{"formula": "NaK3Cs4Cl8", "sg": "R-3m", "xc": "r2SCAN+rVV10", "ab-plane effective electron mass [m0]": 0.43, "electron effective mass along the c axis [m0]": 0.49}
{"formula": "Rb5I4Br", "sg": "Immm", "xc": "r2SCAN+rVV10", "electron effective mass along [010] [m0]": 0.35, "electron effective mass along the c axis [m0]": 0.35, "me* along a [m0]": 0.36}
{"formula": "lizardite-2H1 (Mg3Si2O9H4)", "xc": "r2SCAN+rVV10", "ab-plane effective electron mass [m0]": 0.49, "electron effective mass along the c axis [m0]": 0.60}
{"formula": "Rh2TaScSb2", "sg": "Pmn21", "xc": "r²SCAN", "electron effective mass along the c axis [m0]": 0.52, "me* along a [m0]": 1.0, "electron effective mass along [010] [m0]": 1.4}